First-principles data

## interface between Ru(0001) and CaF2(110)
r2SCAN+rVV10 results
remark: this method failed a lab check: a work of adhesion's change between two substrates
reversible work per unit area to separate the interface into two free surfaces: 0.580 J/m²
work of adhesion (capped at twice the metal surface energy): 0.581 J/m²
Young contact angle θ_Y: 145 deg

## P6_3mc InN(11-20) grown on P4_2/mnm GeO2(110)
r2SCAN+rVV10 results
work per unit area to separate the interface into two free surfaces: 1.29 J/m²
shortest interfacial contact distance: 2.09 Å
potential step due to the interface dipole: -2.02 eV